First-principles data

Formula & Symmetry & Method & Formation energy [eV/atom] \\
\hline
Cs2KRbAg2P2 & Pm & PBEsol & -0.32 \\